GGA-PBEsol run on MgZnVO4 in Imma (remark: doubtful: the cell and its end members may not have kept one structure) finished: mixing enthalpy with respect to Fd-3m Mg2VO4 and Fd-3m Zn2VO4 = -6.805 meV per atom